Relaxed structures from a DFT study of these cases:
- a single Cu adatom on TiN(111), with a full layer of NH in the places of the next N
- a 2-atom Cu cluster on TiN(111), with a full layer of NH in the places of the next N
- a 3-atom Cu cluster on TiN(111), with a full layer of NH in the places of the next N
- a 4-atom Cu cluster on TiN(111), with a full layer of NH in the places of the next N
- a 5-atom Cu cluster on TiN(111), with a full layer of NH in the places of the next N
- a 6-atom Cu cluster on TiN(111), with a full layer of NH in the places of the next N

They can include metastable forms and reference structures, such as a clean host or a free molecule. Learned potentials proposed many of the starting structures, and made any amorphous part.

A slab (CuH12N48O12Ti48), relaxed in r2SCAN+rVV10 with the first 48 atoms held:
121
Lattice="10.3475 0 0 -5.1737 8.9612 0 0 0 28.9" pbc="T T F"
O 1.725 0 2
O 6.898 0 2
O -0.862 1.494 2
O 4.311 1.494 2
O 1.725 2.987 2
O 6.898 2.987 2
O -0.862 4.481 2
O 4.311 4.481 2
O -3.449 5.974 2
O 1.725 5.974 2
O -0.862 7.468 2
O 4.311 7.468 2
Ti 3.449 0 2.95
Ti 8.623 0 2.95
Ti 0.862 1.494 2.95
Ti 6.036 1.494 2.95
Ti -1.725 2.987 2.95
Ti 3.449 2.987 2.95
Ti 0.862 4.481 2.95
Ti 6.036 4.481 2.95
Ti -1.725 5.974 2.95
Ti 3.449 5.974 2.95
Ti -4.312 7.468 2.95
Ti 0.862 7.468 2.95
N 0 0 4.17
N 5.174 0 4.17
N 2.587 1.494 4.17
N 7.761 1.494 4.17
N 0 2.987 4.17
N 5.174 2.987 4.17
N -2.587 4.481 4.17
N 2.587 4.481 4.17
N 0 5.974 4.17
N 5.174 5.974 4.17
N -2.587 7.468 4.17
N 2.587 7.468 4.17
Ti 1.725 0 5.389
Ti 6.898 0 5.389
Ti -0.862 1.494 5.389
Ti 4.311 1.494 5.389
Ti 1.725 2.987 5.389
Ti 6.898 2.987 5.389
Ti -0.862 4.481 5.389
Ti 4.311 4.481 5.389
Ti -3.449 5.974 5.389
Ti 1.725 5.974 5.389
Ti -0.862 7.468 5.389
Ti 4.311 7.468 5.389
N 8.623 0.003 6.604
N 0.859 1.495 6.604
N 6.032 1.492 6.604
N -1.728 2.993 6.607
N 3.449 2.983 6.604
N 0.865 4.482 6.604
N 6.036 4.481 6.612
N -1.726 5.974 6.612
N 3.456 5.974 6.608
N -4.311 7.466 6.612
N 0.865 7.465 6.604
N -1.728 8.955 6.608
Ti -0.004 0.006 7.825
Ti 2.58 1.488 7.818
Ti 7.754 1.496 7.817
Ti -0.001 2.993 7.817
Ti 5.169 2.979 7.825
Ti 2.593 4.476 7.817
Ti 7.753 4.492 7.849
Ti 0.007 5.973 7.825
Ti 5.187 5.973 7.849
Ti -2.595 7.454 7.849
Ti 2.593 7.47 7.817
Ti -0.001 8.953 7.817
N 6.898 -0.001 9.041
N -0.866 1.498 9.042
N 4.308 1.487 9.042
N 1.724 2.986 9.041
N 6.888 2.989 9.049
N -0.861 4.489 9.049
N 4.318 4.473 9.048
N 1.731 5.973 9.041
N -0.86 7.457 9.049
N 4.318 7.474 9.049
N -3.459 8.958 9.049
N -3.45 5.973 9.098
Ti 3.458 0.015 10.237
Ti 8.631 2.971 10.236
Ti 3.431 5.973 10.236
Ti 0.867 1.495 10.271
Ti 6.04 1.49 10.271
Ti 3.444 2.989 10.271
Ti 6.013 4.441 10.289
Ti 0.861 4.474 10.27
Ti -1.68 5.973 10.29
Ti 0.862 7.473 10.27
Ti 6.013 7.506 10.29
Ti 3.444 8.957 10.27
N 5.173 0 11.343
N 2.587 1.492 11.343
N 7.761 1.491 11.343
N -0.001 2.984 11.343
N 2.585 4.48 11.343
N 2.584 7.465 11.343
N 10.336 0.016 11.363
N 5.162 2.968 11.363
N 7.789 4.428 11.445
N 0.02 5.972 11.363
N 5.114 5.972 11.445
N -2.558 7.518 11.446
Cu 6.898 5.973 12.207
H -2.278 3.945 12.299
H 4.556 5.974 12.299
H -2.279 8.003 12.299
H -0.022 0.049 12.377
H 5.2 0.026 12.357
H 2.605 1.53 12.357
H 7.77 1.463 12.358
H 0.029 2.974 12.357
H 5.156 2.957 12.377
H 2.555 4.476 12.357
H 0.052 5.98 12.377
H 2.56 7.48 12.358

A slab (CuH12N48O12Ti48), relaxed in r2SCAN+rVV10 with the first 48 atoms held:
121
Lattice="10.3475 0 0 -5.1737 8.9612 0 0 0 28.9" pbc="T T F"
O 1.725 0 2
O 6.898 0 2
O -0.862 1.494 2
O 4.311 1.494 2
O 1.725 2.987 2
O 6.898 2.987 2
O -0.862 4.481 2
O 4.311 4.481 2
O -3.449 5.974 2
O 1.725 5.974 2
O -0.862 7.468 2
O 4.311 7.468 2
Ti 3.449 0 2.95
Ti 8.623 0 2.95
Ti 0.862 1.494 2.95
Ti 6.036 1.494 2.95
Ti -1.725 2.987 2.95
Ti 3.449 2.987 2.95
Ti 0.862 4.481 2.95
Ti 6.036 4.481 2.95
Ti -1.725 5.974 2.95
Ti 3.449 5.974 2.95
Ti -4.312 7.468 2.95
Ti 0.862 7.468 2.95
N 0 0 4.17
N 5.174 0 4.17
N 2.587 1.494 4.17
N 7.761 1.494 4.17
N 0 2.987 4.17
N 5.174 2.987 4.17
N -2.587 4.481 4.17
N 2.587 4.481 4.17
N 0 5.974 4.17
N 5.174 5.974 4.17
N -2.587 7.468 4.17
N 2.587 7.468 4.17
Ti 1.725 0 5.389
Ti 6.898 0 5.389
Ti -0.862 1.494 5.389
Ti 4.311 1.494 5.389
Ti 1.725 2.987 5.389
Ti 6.898 2.987 5.389
Ti -0.862 4.481 5.389
Ti 4.311 4.481 5.389
Ti -3.449 5.974 5.389
Ti 1.725 5.974 5.389
Ti -0.862 7.468 5.389
Ti 4.311 7.468 5.389
N 8.62 0.002 6.604
N 0.863 1.49 6.604
N 6.033 1.5 6.608
N -1.722 2.989 6.604
N 3.45 2.988 6.612
N 0.869 4.481 6.608
N 6.035 4.481 6.612
N -1.722 5.972 6.604
N 3.45 5.974 6.612
N 0.863 7.471 6.604
N 6.033 7.462 6.607
N -1.728 8.96 6.604
Ti 5.167 0.004 7.818
Ti 2.582 1.486 7.827
Ti 7.761 1.501 7.819
Ti 0.006 2.983 7.819
Ti -2.578 4.481 7.827
Ti 0.006 5.978 7.819
Ti 5.167 5.963 7.85
Ti -2.587 7.46 7.819
Ti 2.582 7.476 7.827
Ti 5.167 8.958 7.819
Ti 5.167 2.999 7.85
Ti 2.6 4.481 7.85
N 6.896 0.005 9.042
N -0.862 1.494 9.042
N 4.302 1.496 9.048
N 1.731 2.98 9.048
N 6.901 2.996 9.048
N -0.857 4.481 9.042
N 1.731 5.981 9.048
N 6.901 5.965 9.048
N -0.862 7.468 9.042
N 4.302 7.466 9.048
N -3.452 8.956 9.042
N 4.312 4.481 9.096
Ti 6.046 1.476 10.234
Ti 0.842 4.481 10.235
Ti -4.301 7.486 10.235
Ti 8.629 0.002 10.272
Ti 0.859 1.499 10.272
Ti 3.428 2.951 10.288
Ti 8.621 2.982 10.272
Ti 6.078 4.481 10.288
Ti -1.726 5.98 10.272
Ti 3.428 6.011 10.288
Ti 0.859 7.464 10.272
Ti -1.718 8.96 10.272
N 0.001 0.001 11.344
N 5.175 0 11.344
N 7.761 1.493 11.344
N -0.001 2.988 11.344
N -0.001 5.974 11.344
N -2.587 7.469 11.344
N 2.577 1.477 11.363
N 5.203 2.937 11.443
N -2.567 4.481 11.363
N 2.529 4.481 11.443
N 5.203 6.025 11.443
N 2.577 7.486 11.363
Cu 4.311 4.481 12.213
H 5.482 2.453 12.296
H 1.97 4.48 12.296
H 5.483 6.508 12.296
H 0.011 0.028 12.358
H 2.571 1.466 12.377
H 7.779 1.469 12.358
H -0.031 2.983 12.358
H -2.556 4.481 12.377
H -0.031 5.978 12.358
H -2.568 7.491 12.358
H 2.571 7.495 12.377
H 0.011 8.933 12.358

A slab (CuH12N48O12Ti48), relaxed in RPBE with the first 48 atoms held:
121
Lattice="10.3475 0 0 -5.1737 8.9612 0 0 0 28.9" pbc="T T F"
O 1.725 0 2
O 6.898 0 2
O -0.862 1.494 2
O 4.311 1.494 2
O 1.725 2.987 2
O 6.898 2.987 2
O -0.862 4.481 2
O 4.311 4.481 2
O -3.449 5.974 2
O 1.725 5.974 2
O -0.862 7.468 2
O 4.311 7.468 2
Ti 3.449 0 2.95
Ti 8.623 0 2.95
Ti 0.862 1.494 2.95
Ti 6.036 1.494 2.95
Ti -1.725 2.987 2.95
Ti 3.449 2.987 2.95
Ti 0.862 4.481 2.95
Ti 6.036 4.481 2.95
Ti -1.725 5.974 2.95
Ti 3.449 5.974 2.95
Ti -4.312 7.468 2.95
Ti 0.862 7.468 2.95
N 0 0 4.17
N 5.174 0 4.17
N 2.587 1.494 4.17
N 7.761 1.494 4.17
N 0 2.987 4.17
N 5.174 2.987 4.17
N -2.587 4.481 4.17
N 2.587 4.481 4.17
N 0 5.974 4.17
N 5.174 5.974 4.17
N -2.587 7.468 4.17
N 2.587 7.468 4.17
Ti 1.725 0 5.389
Ti 6.898 0 5.389
Ti -0.862 1.494 5.389
Ti 4.311 1.494 5.389
Ti 1.725 2.987 5.389
Ti 6.898 2.987 5.389
Ti -0.862 4.481 5.389
Ti 4.311 4.481 5.389
Ti -3.449 5.974 5.389
Ti 1.725 5.974 5.389
Ti -0.862 7.468 5.389
Ti 4.311 7.468 5.389
N 8.62 0.001 6.637
N 0.863 1.49 6.637
N 6.032 1.5 6.641
N -1.722 2.989 6.637
N 3.45 2.989 6.646
N 0.87 4.481 6.641
N 6.035 4.481 6.646
N -1.722 5.972 6.637
N 3.45 5.973 6.646
N 0.863 7.471 6.637
N 6.032 7.462 6.641
N -1.728 8.96 6.637
Ti 5.167 0.004 7.876
Ti 2.583 1.487 7.885
Ti 7.76 1.501 7.876
Ti 0.007 2.984 7.876
Ti 5.166 3 7.909
Ti -2.579 4.481 7.885
Ti 2.602 4.481 7.909
Ti 0.007 5.978 7.876
Ti 5.166 5.962 7.909
Ti -2.587 7.46 7.876
Ti 2.583 7.475 7.885
Ti 5.167 8.957 7.876
N 6.896 0.004 9.115
N -0.862 1.494 9.115
N 4.302 1.498 9.124
N 1.733 2.982 9.124
N 6.899 2.997 9.124
N -0.857 4.481 9.115
N 1.733 5.98 9.124
N 6.899 5.964 9.124
N -0.862 7.468 9.115
N 4.302 7.463 9.124
N -3.452 8.957 9.115
N 4.311 4.481 9.176
Ti 6.047 1.476 10.329
Ti 0.841 4.481 10.329
Ti -4.301 7.486 10.329
Ti 8.629 0.002 10.365
Ti 0.858 1.498 10.365
Ti 3.429 2.953 10.394
Ti 8.621 2.981 10.365
Ti 6.076 4.481 10.394
Ti -1.727 5.98 10.364
Ti 3.429 6.009 10.394
Ti 0.858 7.463 10.365
Ti -1.718 8.96 10.364
N 0.002 0.004 11.463
N 2.577 1.476 11.485
N 7.763 1.49 11.463
N -0.004 2.987 11.463
N -2.567 4.481 11.485
N -0.004 5.974 11.463
N -2.585 7.471 11.463
N 2.577 7.485 11.485
N 0.002 8.958 11.463
N 5.207 2.929 11.576
N 2.52 4.481 11.576
N 5.207 6.032 11.576
H 5.489 2.442 12.432
H 1.957 4.481 12.432
Cu 4.311 4.481 12.395
H 5.489 6.52 12.432
H 0.009 0.029 12.483
H 2.566 1.458 12.504
H 7.781 1.471 12.483
H -0.03 2.98 12.483
H -2.546 4.481 12.504
H -0.03 5.981 12.483
H -2.566 7.49 12.483
H 2.567 7.504 12.504
H 0.009 8.932 12.483

A slab (CuH12N48O12Ti48), relaxed in PBEsol with the first 48 atoms held:
121
Lattice="10.3475 0 0 -5.1737 8.9612 0 0 0 28.9" pbc="T T F"
O 1.725 0 2
O 6.898 0 2
O -0.862 1.494 2
O 4.311 1.494 2
O 1.725 2.987 2
O 6.898 2.987 2
O -0.862 4.481 2
O 4.311 4.481 2
O -3.449 5.974 2
O 1.725 5.974 2
O -0.862 7.468 2
O 4.311 7.468 2
Ti 3.449 0 2.95
Ti 8.623 0 2.95
Ti 0.862 1.494 2.95
Ti 6.036 1.494 2.95
Ti -1.725 2.987 2.95
Ti 3.449 2.987 2.95
Ti 0.862 4.481 2.95
Ti 6.036 4.481 2.95
Ti -1.725 5.974 2.95
Ti 3.449 5.974 2.95
Ti -4.312 7.468 2.95
Ti 0.862 7.468 2.95
N 0 0 4.17
N 5.174 0 4.17
N 2.587 1.494 4.17
N 7.761 1.494 4.17
N 0 2.987 4.17
N 5.174 2.987 4.17
N -2.587 4.481 4.17
N 2.587 4.481 4.17
N 0 5.974 4.17
N 5.174 5.974 4.17
N -2.587 7.468 4.17
N 2.587 7.468 4.17
Ti 1.725 0 5.389
Ti 6.898 0 5.389
Ti -0.862 1.494 5.389
Ti 4.311 1.494 5.389
Ti 1.725 2.987 5.389
Ti 6.898 2.987 5.389
Ti -0.862 4.481 5.389
Ti 4.311 4.481 5.389
Ti -3.449 5.974 5.389
Ti 1.725 5.974 5.389
Ti -0.862 7.468 5.389
Ti 4.311 7.468 5.389
N 8.62 0.002 6.591
N 0.863 1.491 6.591
N 6.033 1.499 6.595
N -1.722 2.989 6.591
N 3.45 2.988 6.599
N 0.869 4.481 6.595
N 6.035 4.481 6.599
N -1.722 5.973 6.591
N 3.45 5.973 6.599
N 0.862 7.471 6.591
N 6.033 7.462 6.594
N -1.727 8.96 6.591
Ti 5.167 0.003 7.798
Ti 2.582 1.486 7.805
Ti 7.762 1.501 7.798
Ti 0.006 2.983 7.798
Ti 5.167 2.999 7.828
Ti -2.578 4.481 7.805
Ti 2.6 4.481 7.828
Ti 0.006 5.979 7.798
Ti 5.167 5.963 7.828
Ti -2.586 7.461 7.798
Ti 2.582 7.475 7.805
Ti 5.167 8.958 7.798
N 6.895 0.005 9.009
N -0.862 1.494 9.01
N 4.302 1.496 9.015
N 1.731 2.98 9.015
N 6.901 2.996 9.015
N -0.856 4.481 9.009
N 1.731 5.981 9.015
N 6.901 5.965 9.015
N -0.862 7.468 9.01
N 4.302 7.466 9.015
N -3.452 8.956 9.009
N 4.311 4.481 9.062
Ti 8.629 0.003 10.225
Ti 0.857 1.497 10.225
Ti 6.046 1.476 10.192
Ti 3.426 2.947 10.243
Ti 8.622 2.981 10.225
Ti 0.842 4.481 10.192
Ti 6.083 4.481 10.243
Ti -1.725 5.98 10.225
Ti 3.426 6.015 10.243
Ti -4.301 7.486 10.192
Ti 0.857 7.464 10.225
Ti -1.719 8.959 10.225
N 0.002 0 11.301
N 5.175 0 11.301
N 2.577 1.476 11.319
N 7.76 1.492 11.301
N -0.001 2.989 11.301
N -2.567 4.481 11.319
N -0.001 5.973 11.301
N -2.588 7.469 11.301
N 2.577 7.486 11.319
N 5.204 2.935 11.403
N 2.526 4.481 11.403
N 5.204 6.027 11.403
Cu 4.311 4.481 12.113
H 0.011 0.033 12.324
H 2.573 1.47 12.341
H 7.783 1.468 12.324
H 5.493 2.435 12.256
H -0.034 2.98 12.324
H -2.56 4.481 12.341
H 1.949 4.481 12.256
H -0.034 5.981 12.324
H 5.493 6.526 12.256
H -2.564 7.494 12.324
H 2.573 7.491 12.341
H 0.011 8.929 12.324

A slab (Cu3H12N48O12Ti48), relaxed in r2SCAN+rVV10 with the first 48 atoms held:
123
Lattice="10.3475 0 0 -5.1737 8.9612 0 0 0 28.9" pbc="T T F"
O 1.725 0 2
O 6.898 0 2
O -0.862 1.494 2
O 4.311 1.494 2
O 1.725 2.987 2
O 6.898 2.987 2
O -0.862 4.481 2
O 4.311 4.481 2
O -3.449 5.974 2
O 1.725 5.974 2
O -0.862 7.468 2
O 4.311 7.468 2
Ti 3.449 0 2.95
Ti 8.623 0 2.95
Ti 0.862 1.494 2.95
Ti 6.036 1.494 2.95
Ti -1.725 2.987 2.95
Ti 3.449 2.987 2.95
Ti 0.862 4.481 2.95
Ti 6.036 4.481 2.95
Ti -1.725 5.974 2.95
Ti 3.449 5.974 2.95
Ti -4.312 7.468 2.95
Ti 0.862 7.468 2.95
N 0 0 4.17
N 5.174 0 4.17
N 2.587 1.494 4.17
N 7.761 1.494 4.17
N 0 2.987 4.17
N 5.174 2.987 4.17
N -2.587 4.481 4.17
N 2.587 4.481 4.17
N 0 5.974 4.17
N 5.174 5.974 4.17
N -2.587 7.468 4.17
N 2.587 7.468 4.17
Ti 1.725 0 5.389
Ti 6.898 0 5.389
Ti -0.862 1.494 5.389
Ti 4.311 1.494 5.389
Ti 1.725 2.987 5.389
Ti 6.898 2.987 5.389
Ti -0.862 4.481 5.389
Ti 4.311 4.481 5.389
Ti -3.449 5.974 5.389
Ti 1.725 5.974 5.389
Ti -0.862 7.468 5.389
Ti 4.311 7.468 5.389
N 3.449 0 6.603
N 8.617 0 6.611
N 0.854 1.48 6.607
N 6.028 1.508 6.608
N -1.725 2.987 6.603
N 3.443 2.987 6.611
N 0.866 4.475 6.611
N 6.038 4.486 6.611
N -1.708 5.974 6.608
N 3.449 5.974 6.617
N -4.309 7.462 6.611
N 0.866 7.473 6.611
Ti 5.174 0.011 7.823
Ti 2.576 1.488 7.824
Ti 7.751 1.498 7.824
Ti 0 2.975 7.824
Ti -2.578 4.486 7.823
Ti 2.58 4.469 7.847
Ti 5.187 5.974 7.846
Ti -2.578 7.461 7.824
Ti 2.58 7.479 7.846
Ti 5.152 3.024 7.857
Ti 0.043 5.974 7.857
Ti 5.152 8.924 7.857
N 4.301 1.503 9.037
N 9.474 1.484 9.037
N 6.896 3.001 9.037
N -0.849 4.476 9.037
N -0.849 7.472 9.037
N -3.452 8.947 9.037
N 6.892 0.011 9.054
N 1.718 2.977 9.054
N 4.305 4.492 9.083
N -3.437 5.974 9.054
N 1.737 5.974 9.083
N 4.305 7.456 9.083
Ti 3.449 5.974 10.095
Ti 0.855 1.481 10.246
Ti 6.028 1.508 10.246
Ti -1.709 5.975 10.246
Ti 3.45 0 10.253
Ti 8.608 0.048 10.283
Ti 3.434 2.939 10.284
Ti -1.725 2.988 10.253
Ti 0.828 4.444 10.283
Ti 6.084 4.47 10.284
Ti -4.263 7.479 10.283
Ti 0.829 7.505 10.284
N 5.142 0.036 11.35
N 2.571 1.448 11.35
N 7.745 1.539 11.35
N -0.032 2.951 11.35
N -2.54 4.471 11.35
N -2.54 7.477 11.35
N 0.011 0.019 11.412
N 5.184 2.969 11.412
N -0.021 5.974 11.412
N 2.408 4.17 11.711
N 5.533 5.975 11.712
N 2.407 7.78 11.712
Cu 4.173 4.721 12.222
Cu 2.001 5.975 12.222
Cu 4.172 7.226 12.223
H 5.088 0.041 12.364
H 0.19 0.328 12.366
H 2.597 1.398 12.364
H 7.771 1.59 12.364
H 5.363 2.657 12.365
H -0.088 2.948 12.364
H 2.016 3.493 12.361
H -2.509 4.426 12.364
H -0.382 5.973 12.365
H 6.315 5.975 12.362
H -2.509 7.525 12.364
H 2.016 8.457 12.363

A slab (Cu3H12N48O12Ti48), relaxed in r2SCAN+rVV10 with the first 48 atoms held:
123
Lattice="10.3475 0 0 -5.1737 8.9612 0 0 0 28.9" pbc="T T F"
O 1.725 0 2
O 6.898 0 2
O -0.862 1.494 2
O 4.311 1.494 2
O 1.725 2.987 2
O 6.898 2.987 2
O -0.862 4.481 2
O 4.311 4.481 2
O -3.449 5.974 2
O 1.725 5.974 2
O -0.862 7.468 2
O 4.311 7.468 2
Ti 3.449 0 2.95
Ti 8.623 0 2.95
Ti 0.862 1.494 2.95
Ti 6.036 1.494 2.95
Ti -1.725 2.987 2.95
Ti 3.449 2.987 2.95
Ti 0.862 4.481 2.95
Ti 6.036 4.481 2.95
Ti -1.725 5.974 2.95
Ti 3.449 5.974 2.95
Ti -4.312 7.468 2.95
Ti 0.862 7.468 2.95
N 0 0 4.17
N 5.174 0 4.17
N 2.587 1.494 4.17
N 7.761 1.494 4.17
N 0 2.987 4.17
N 5.174 2.987 4.17
N -2.587 4.481 4.17
N 2.587 4.481 4.17
N 0 5.974 4.17
N 5.174 5.974 4.17
N -2.587 7.468 4.17
N 2.587 7.468 4.17
Ti 1.725 0 5.389
Ti 6.898 0 5.389
Ti -0.862 1.494 5.389
Ti 4.311 1.494 5.389
Ti 1.725 2.987 5.389
Ti 6.898 2.987 5.389
Ti -0.862 4.481 5.389
Ti 4.311 4.481 5.389
Ti -3.449 5.974 5.389
Ti 1.725 5.974 5.389
Ti -0.862 7.468 5.389
Ti 4.311 7.468 5.389
N 3.453 0.003 6.604
N 0.861 1.488 6.604
N 6.028 1.504 6.614
N 3.444 2.997 6.617
N 8.621 2.979 6.607
N 0.867 4.476 6.615
N 6.036 4.479 6.609
N -1.713 5.967 6.606
N 3.446 5.977 6.622
N -4.306 7.463 6.604
N 0.86 7.471 6.616
N 3.442 8.959 6.611
Ti 5.183 0.019 7.841
Ti 2.584 1.493 7.824
Ti 7.746 1.48 7.844
Ti -0.002 2.974 7.831
Ti -2.584 4.477 7.82
Ti 5.189 5.959 7.834
Ti -2.568 7.459 7.813
Ti 5.171 8.947 7.822
Ti 5.152 3.012 7.86
Ti 2.586 4.499 7.879
Ti 0.027 5.956 7.851
Ti 2.56 7.477 7.859
N 4.304 1.506 9.049
N 9.483 1.489 9.034
N 6.881 2.99 9.046
N -0.858 4.469 9.046
N -3.44 5.963 9.04
N -0.843 7.461 9.039
N 4.311 7.476 9.037
N -3.446 8.955 9.028
N 6.886 0.004 9.093
N 1.721 2.99 9.056
N 4.304 4.493 9.098
N 1.73 5.977 9.104
Ti 3.424 0 10.226
Ti 8.617 2.992 10.234
Ti -1.744 5.959 10.242
Ti 3.512 6.074 10.187
Ti -4.274 7.486 10.227
Ti 0.78 7.453 10.244
Ti 8.656 0.048 10.255
Ti 0.851 1.485 10.256
Ti 6.009 1.514 10.271
Ti 3.421 2.938 10.282
Ti 0.828 4.448 10.296
Ti 6.062 4.482 10.296
N 2.571 1.439 11.349
N -0.049 2.949 11.349
N -2.58 7.463 11.337
N -5.146 8.96 11.346
N 5.108 0.003 11.445
N 7.761 1.532 11.434
N 5.184 2.975 11.444
N -2.574 4.478 11.36
N -0.03 5.978 11.434
N 5.237 5.999 11.44
N 2.844 7.475 11.634
N 2.368 4.148 11.743
Cu 4.151 4.591 12.211
Cu 1.693 8.874 12.228
H 8.014 1.961 12.325
Cu 1.862 5.943 12.259
H -0.492 6.023 12.341
H 5.562 6.459 12.291
H 3.647 7.499 12.259
H -0.633 8.916 12.292
H 0.07 0.073 12.358
H 2.57 1.4 12.365
H 5.403 2.608 12.37
H -0.086 2.954 12.364
H 1.975 3.449 12.367
H -2.572 4.485 12.375
H -2.599 7.482 12.353

A slab (Cu3H12N48O12Ti48), relaxed in r2SCAN+rVV10 with the first 48 atoms held:
123
Lattice="10.3475 0 0 -5.1737 8.9612 0 0 0 28.9" pbc="T T F"
O 1.725 0 2
O 6.898 0 2
O -0.862 1.494 2
O 4.311 1.494 2
O 1.725 2.987 2
O 6.898 2.987 2
O -0.862 4.481 2
O 4.311 4.481 2
O -3.449 5.974 2
O 1.725 5.974 2
O -0.862 7.468 2
O 4.311 7.468 2
Ti 3.449 0 2.95
Ti 8.623 0 2.95
Ti 0.862 1.494 2.95
Ti 6.036 1.494 2.95
Ti -1.725 2.987 2.95
Ti 3.449 2.987 2.95
Ti 0.862 4.481 2.95
Ti 6.036 4.481 2.95
Ti -1.725 5.974 2.95
Ti 3.449 5.974 2.95
Ti -4.312 7.468 2.95
Ti 0.862 7.468 2.95
N 0 0 4.17
N 5.174 0 4.17
N 2.587 1.494 4.17
N 7.761 1.494 4.17
N 0 2.987 4.17
N 5.174 2.987 4.17
N -2.587 4.481 4.17
N 2.587 4.481 4.17
N 0 5.974 4.17
N 5.174 5.974 4.17
N -2.587 7.468 4.17
N 2.587 7.468 4.17
Ti 1.725 0 5.389
Ti 6.898 0 5.389
Ti -0.862 1.494 5.389
Ti 4.311 1.494 5.389
Ti 1.725 2.987 5.389
Ti 6.898 2.987 5.389
Ti -0.862 4.481 5.389
Ti 4.311 4.481 5.389
Ti -3.449 5.974 5.389
Ti 1.725 5.974 5.389
Ti -0.862 7.468 5.389
Ti 4.311 7.468 5.389
N 8.621 0.006 6.603
N 0.865 1.489 6.601
N 6.031 1.498 6.613
N -1.721 2.992 6.605
N 3.449 2.983 6.614
N 0.871 4.488 6.601
N 6.034 4.476 6.623
N -1.724 5.974 6.608
N 3.455 5.978 6.612
N 0.862 7.478 6.607
N 6.033 7.455 6.615
N -1.729 8.952 6.611
Ti 5.162 0.019 7.85
Ti 2.593 1.468 7.832
Ti 7.759 1.505 7.829
Ti 0.019 2.994 7.808
Ti -2.577 4.495 7.844
Ti 2.608 4.498 7.835
Ti 0.007 5.98 7.816
Ti 2.589 7.479 7.825
Ti 5.171 8.959 7.818
Ti 5.15 2.981 7.867
Ti 5.174 5.951 7.883
Ti -2.6 7.448 7.85
N 6.9 0.008 9.039
N -0.857 1.493 9.026
N 1.728 2.989 9.024
N 6.895 2.987 9.049
N -0.853 4.494 9.035
N 1.728 5.986 9.039
N -0.873 7.47 9.045
N -3.455 8.946 9.044
N 4.301 1.495 9.093
N 4.314 4.469 9.1
N 6.897 5.961 9.096
N 4.31 7.46 9.05
Ti 0.828 1.478 10.223
Ti -1.688 2.968 10.222
Ti 3.325 2.996 10.206
Ti 6.092 4.398 10.24
Ti 0.831 4.498 10.235
Ti 0.865 7.473 10.233
Ti 6.085 1.469 10.28
Ti -1.684 5.982 10.295
Ti 3.412 5.981 10.274
Ti -4.324 7.503 10.264
Ti -1.739 8.953 10.268
Ti 3.447 8.951 10.262
N 7.816 1.479 11.344
N 0.008 2.984 11.331
N -0.008 0.02 11.354
N 2.525 1.48 11.442
N -2.496 4.462 11.433
N 2.539 4.479 11.434
N 0.019 5.981 11.359
N 2.561 7.485 11.353
N 0.002 8.938 11.422
N -2.565 7.494 11.451
N 5.024 6.159 11.645
N 5.571 2.974 11.722
Cu 4.273 1.693 12.215
Cu 4.356 4.367 12.244
Cu 6.826 5.914 12.225
H 1.951 1.524 12.284
H -0.002 2.978 12.347
H -2.167 4.017 12.291
H 2.023 4.442 12.313
H 4.596 6.84 12.271
H 0.211 8.556 12.344
H -0.001 0.069 12.369
H 7.87 1.43 12.357
H 6.35 2.963 12.373
H 0.043 5.992 12.374
H 2.51 7.479 12.367
H -2.345 7.922 12.351
